With G0W0 from r²SCAN, we obtain for Ta2O3F3 (space group #15) a narrowing of the bands at the Fermi level by G0W0 from r2SCAN of 5 %, an occupied bandwidth by G0W0 from r2SCAN of 0.48 eV and a quasiparticle weight Z at the Fermi level by G0W0 from r2SCAN of 0.58. Calculations on Nb3SiO6F6 (space group #229) with G0W0 from r²SCAN yield a narrowing of the bands at the Fermi level by G0W0 from r2SCAN of 3 %, an occupied bandwidth by G0W0 from r2SCAN of 0.30 eV and a quasiparticle weight Z at the Fermi level by G0W0 from r2SCAN of 0.57.